First-principles data

PBE run on perovskite-type LaRh3B finished: E_form = -0.68 eV atom⁻¹
r2SCAN run on LaCu2As2 (space group I4/mmm, tetragonal) finished: E_form = -0.75 eV atom⁻¹